{"formula": "Ti3CTe", "sg": "Imma", "xc": "r2SCAN+rVV10", "volume [Å³/atom]": 15.1}